DFT results

Formula & Space group & Case & Method & Remark & Result \\
\hline
gas-phase ion-pair formation e⁻ + SiF3(OEt) → SiF3⁻ + OEt⁺ (rearranged) + e⁻ & - & - & B2GP-PLYP-D3(BJ)//ωB97X-D3(BJ) & not checked against measurements & reaction threshold energy from thermochemistry at 0 K 9.36 eV \\
hydroxylated m-ZrO$_2$($\bar{1}$11) surface (4.5 bridging OH/nm²) & - & reaction C6H6N* + H* → aniline at a full inhibitor layer of aniline (bound by aniline + OH* → C6H6N* + H2O; 2.3 per nm²), 1.33 nm² cell & r2SCAN+rVV10 & this method missed its lab check on layers' densities and losses & activation energy 0.33 eV; reaction energy to the adsorbed products -0.10 eV; ΔE$_{rxn}$ (separated products) 1.62 eV; reaction energy for desorption of the gaseous product 1.73 eV \\
the reaction SiFCH3* → SiCH3* + F* on Mo(110) & - & - & rev-vdW-DF2 & this method missed its lab check & activation energy from the adsorbed reactant 0.16 eV \\
Si(110), with one H on each top Si atom & - & band of the symmetric Mo-O stretch of O bonded to Mo (one mode per cell) at the reacting site after the step Si-H* + MoO2Cl2 → Si-MoO2Cl* + HCl, 1.3 nm² cell & PBEsol & the product may have lower forms & mean internuclear distance r of the bonds taking part in the stretch 1.691 Å \\
electron-impact dissociative attachment of SiH$_2$I$_2$ gas forming SiH$_2$I and I⁻ & - & - & ωB97M-V//ωB97X-D3(BJ) & not checked against measurements & reaction threshold energy from thermochemistry at 0 K 0.12 eV \\
N on O's site in amorphous InGaZnO4 & - & at an O site originally bonded to Ga at 1.88 Å, Ga at 1.96 Å, Zn at 2.08 Å, In at 2.28 Å & HSE06 (relaxed in HSE06) & a learned potential made the glass; not checked against measurements, and a related check on crystals missed; one site in one model & effective Hubbard correlation energy U of the defect -0.74 eV \\
ZrO$_2$ in the antipolar Pbca structure, dual-substituted on the cation sublattice with 3.12% Sc and 3.12% Ta & - & stress-free, one quasi-random Zr30ScTaO64 cell & r²SCAN & not checked against measurements & shortest lattice parameter of the pseudocubic cell 5.037 Å; intermediate pseudocubic lattice constant 5.092 Å; longest pseudocubic lattice parameter 5.262 Å \\
gas-phase reaction SiCl3(CH2CH2CH3) + Si(NH2)3 → SiCl2(CH2CH2CH3) + SiCl(NH2)3 & - & second reactant: a molecular model of a K centre, which is a threefold Si with an unpaired electron; surface modeled: silicon nitride & ωB97M-V//ωB97X-D3(BJ) & not checked against measurements & activation enthalpy at 298 K relative to the separated reactants on the doublet surface 34.4 kJ/mol \\
shorted MFM capacitor with a Pca21 ZrO$_2$(001) ferroelectric layer and LaNiO$_3$(001) electrodes (NiO$_2$ termination) & - & 8 cation planes thick, cubic perovskite LaNiO3 strained to fit the film, abrupt single-domain model, polarization counted from cubic fluorite & r2SCAN+rVV10 & not checked against measurements; the electrode is strained by up to 5.7%; an electrode reconstructed & out-of-plane strain at the film center relative to bulk with the same in-plane lattice parameters -0.1 % \\
acetic acid adsorbed on α-cristobalite SiO2(101) with 2.4 OSiMe3 and 2.4 OH per nm² & - & coverage 0.61 per nm², intact & r2SCAN+rVV10 & distant slab atoms move, so it may depend on the cell's size; one of several forms of this termination; at best metastable, as a reacted form is lower in r2SCAN+rVV10 & Bader charge on the adsorbate (net, positive for electron loss) -0.01 e; change in vacuum level on adsorption -0.19 eV \\
beta-Ga$_2$O$_3$ & - & $\mathrm{N_{O}}$-$\mathrm{N_{O}}$ pair, in its lowest form at each charge & r²SCAN & the pair may not be bound; not checked against measurements & relaxation volume in charge state -2 with the Fermi level at the valence band maximum 8.2 Å3; defect relaxation volume in charge state -2 at E$_F$ = E$_{CBM}$ -6.3 Å3; ∂E^f/∂ε$_{biax}$, (001) plane, tensile ε > 0, q = -2, E$_F$ = VBM -143 meV/%; strain coefficient of the formation energy for uniaxial stress along [100], tension positive, charge state q = -2, E$_F$ = VBM -58 meV/% \\
Co–O bond cleavage on electron attachment to gas-phase CoO giving O⁻ and neutral Co & - & - & r2SCAN-D4//ωB97X-D3(BJ) & not checked against measurements & reaction threshold energy from thermochemistry at 0 K 3.01 eV \\
polar Pca2₁ Hf$_{0.5}$Zr$_{0.5}$O$_2$ containing B on 6.25% of cation sites together with compensating O-site vacancies on 1.56% of O sites & - & stress-free, one quasi-random Hf15Zr15B2O63 cell & PBEsol & not checked against measurements & lattice parameter a 5.233 Å; b-axis lattice constant 5.053 Å; c 5.049 Å \\
clean TiSi$_2$(001) with the C54 structure & - & reaction Hf(NMe2)4 → Hf(NMe2)3* + NMe2* (Hf(NMe2)4 = tetrakis(dimethylamido)hafnium) at a full inhibitor layer of butanethiol (bound by BuSH → C4H9S* + H*; 5.1 per nm²), 1.57 nm² cell & rev-vdW-DF2//r2SCAN+rVV10 & not checked against measurements; a surface atom is drawn up, over an unknown barrier; from a constrained structure, not a true saddle; includes a rearrangement of the surface; other bonds change too; the inhibitors move aside, over an unknown barrier; the slab has a lower form & TS energy relative to separated reactants 3.24 eV; activation barrier from the adsorbed state 3.72 eV; transition-state energy difference between the inhibited and uninhibited surfaces (inhibited − uninhibited, each at its best site) 5.86 eV \\
polar o-HfO$_2$ (Pca2_1) with a cation sublattice that is 6.25% Mo and 3.12% vacant, the vacancies compensating the Mo & - & stress-free, one quasi-random Hf29Mo2O64 cell, uniform polarization reversal through the tetragonal structure & HSE06 on r2SCAN+rVV10 geometries & not checked against measurements; the tetragonal structure is distorted & energy barrier for polarization reversal 48.3 meV per formula unit \\
zinc-blende GaAs & F-43m & As on Ga's site, net spin 0 μB at charge +2 and 1 μB at charge +1 & HSE06 & such barriers missed their lab check, and real ones can be far lower & Marcus activation energy for electron capture by the defect in charge state +2 0.76 eV; classical activation energy for hole capture at charge +1, from the CC diagram 0.21 eV; non-radiative hole-capture barrier by Marcus theory, starting from charge state +1 0.17 eV \\
clean tungsten (110) surface & - & reaction HfCp(NMe2)3 → C11H22HfN3* + H* (by C-H scission; HfCp(NMe2)3 = (cyclopentadienyl)tris(dimethylamido)hafnium) at a full inhibitor layer of 1,2,4-triazole (bound by triazole → C2H3N3*; 2.7 per nm²), 1.48 nm² cell, gas at 10 Pa & transition-state theory on rev-vdW-DF2//r2SCAN+rVV10 & not checked against measurements; a product has no bond to the surface, and might desorb; with estimated vibrations & log10(k_−1/s⁻¹) for the reverse step at 250 °C 11.0 \\
perovskite cell of 4 SrTiO$_3$ units with 1 of its titanium atoms replaced by zirconium & - & (001) film clamped to the lattice of SrRuO3, space group P4 & HSE06 on r2SCAN+rVV10 geometries & not checked against measurements; functionals give different space groups; for one orientation of the dopants & calculated bandgap 3.60 eV \\
ZrO$_2$ in the tetragonal P42/nmc structure with Li replacing 6.25% of the cations, charge-balanced by vacancies on 4.69% of the O sites & - & stress-free, one quasi-random Zr30Li2O61 cell & r²SCAN & the same calculation in r2SCAN+rVV10 missed its lab check; the tetragonal cell has distorted in this method & ΔE relative to the monoclinic phase 11.2 meV per formula unit \\
amorphous In-Ga-Zn oxide (In:Ga:Zn = 3:1:2) & - & 36 In atoms, defect-free, quenched sample 7 & HSE06 on r2SCAN geometries & such values missed their lab check, which had only other elements; a learned potential made the glass & overall mean magnitude of the ¹¹⁵In NMR quadrupolar coupling C_Q 228 MHz; site-averaged magnitude of the ¹¹⁵In NMR quadrupolar coupling C_Q (13 sites with 5 O in the first coordination shell) 233 MHz; site-averaged magnitude of the ¹¹⁵In NMR quadrupolar coupling C_Q (22 sites with 6 O in the first coordination shell) 223 MHz \\
exchange reaction Co(CH$_2$CHCH$_2$)(CO)$_3$(g) + AlH$_3$(g) → CoH(CO)$_3$(g) + AlH$_2$(CH$_2$CHCH$_2$)(g) & - & - & ωB97X-D3(BJ) & - & length of the newly formed Co–H bond in the first product 1.50 Å; Mayer's bond order for the new cobalt-hydrogen bond in the first-listed product 0.70; Hirshfeld charge of Co in the first product -0.07 e; Al-C bond length in the second product (bond formed by the reaction) 2.01 Å; Mayer bond order of the new Al-C bond in the second product 1.56; Hirshfeld partial charge q(Al) in the second product 0.39 e \\
slab model of the orthorhombic Pca21 Hf$_{0.5}$Zr$_{0.5}$O$_2$ (100) surface (free-standing, 6 cation layers) & - & polar axis c, Hf and Zr in alternate planes, with 1 × (O replaced by NH) on each face per 26 Å² cell & LDA on r2SCAN+rVV10 geometries & not checked against measurements & specific surface energy (mean of both faces, relative to the crystal and free NH3 and H2O at 0 K) 2.43 J m⁻²; relative energy ΔE with the bulk m-phase (P21/c) and isolated NH$_3$ and H$_2$O at 0 K as reference states 688.5 meV per cation; parent bulk phase energy with the monoclinic (P21/c) bulk set to zero 43.3 meV per cation; reaction energy relative to the bare film per O replaced by NH, with NH$_3$ consumed and H$_2$O released (negative if favorable) 0.971 eV \\
β-Si$_3$N$_4$(0001) (NH$_2$: 6.0 nm⁻², NH: 6.0 nm⁻²) & - & band of the twist of CH2 bonded to C and Si (mixed with the rock of CH3 bonded to C; the lower in wavenumber of 2 such; one mode per cell) at the reacting site after the step N-H* + Si(nPr)Cl3 → N-Si(nPr)Cl2* + HCl, 1.5 nm² cell & PBEsol & such values missed their lab check in r2SCAN+rVV10; the product may have lower forms & wave number (harmonic) 966 cm^-1 \\
clean copper (111) surface & - & reaction Ru(EtCp)2 → Ru(EtCp)* + EtCp* (Ru(EtCp)2 = bis(ethylcyclopentadienyl)ruthenium) at a full inhibitor layer of iodoethane (bound by EtI → C2H5* + I*; 2.7 per nm²), less one molecule per cell,, 1.48 nm² cell & optB88-vdW//r2SCAN+rVV10 & not checked against measurements; the inhibitors move aside, over an unknown barrier & energy of the adsorbed products relative to the separated reactants -0.11 eV \\
bixbyite In$_2$O$_3$ & Ia$\bar{3}$, #206 & $\mathrm{F_{i}}$-$\mathrm{F_{i}}$ pair, charge -1, spin 1/2, about C1 symmetry, nucleus: In with 6 O at 2.11 to 2.24 Å, 4.64 Å from the atom with the most spin & r2SCAN on HSE06 geometries & the isotropic part lacks core polarization & isotropic hyperfine coupling constant a$_{iso}$ for ¹¹⁵In -23.4 MHz; ¹¹⁵In dipolar hyperfine coupling T (A∥ = A$_{iso}$ + 2T) 1.47 MHz \\
the gas-phase dissociative electron attachment e⁻ + CF2=CH → CF2C + H⁻ & - & parent molecule: 2,2-difluorovinyl radical & CCSD(T)//ωB97X-D3(BJ) & not checked against measurements & reaction threshold energy from thermochemistry at 0 K 3.56 eV \\
gas-phase dissociative electron attachment e⁻ + RhCp(PH3) → RhCp⁻ + PH3 & - & - & PBE0-D3(BJ)//ωB97X-D3(BJ) & not checked against measurements; a ground state's spin is unsure & reaction threshold energy from thermochemistry at 0 K 0.98 eV \\
gas-phase dissociative electron attachment e⁻ + SiH3(nBu) → SiH3⁻ + nBu & - & - & CCSD(T)//ωB97X-D3(BJ) & not checked against measurements & reaction threshold energy from thermochemistry at 0 K 2.24 eV \\
WSe$_2$ monolayer covered by a parallel-oriented MoSe$_2$ monolayer in AbA BcB registry & - & sites lettered from the bottom, anions in capitals, strained to a common lattice & LDA & not checked against measurements & vertical separation between the closest atomic planes of neighboring layers 3.053 Å; potential step ΔV (upper minus lower vacuum) -113.5 mV; in-plane rigid-layer mode frequency 18.5 cm^-1; interlayer breathing mode frequency in the rigid-layer approximation 28.2 cm^-1 \\
hexagonal La$_2$O$_3$ & P$\bar{3}$m1, #164 & $\mathrm{V_{La}}$, charge -2, spin 1/2, about Cs symmetry & PBEsol on HSE06 geometries & this charge is never the stable one; the state is in doubt & summed spin population Σρ(La) 0.00 electrons; summed spin population Σρ(O) 1.00 electrons \\
Al(CH3CH(CH2)CH3)3I adsorbed on Al-terminated γ-TiAl(110) & - & - & RPBE//rev-vdW-DF2 & the same calculation in rev-vdW-DF2 missed its lab check & formation energy (reference phases: Al(s), CH$_4$(g), HI(g), H$_2$(g)) 8.72 eV \\
coherently strained Zn on Au(110) & - & - & r2SCAN+rVV10 & this method missed its lab check on wetting; two layers have merged into one denser, buckled layer; includes a change of the substrate itself; a form with a torn or sheared substrate is lower & differential formation energy per atom of monolayer 2 (reference: unstrained bulk metal) 0.17 eV \\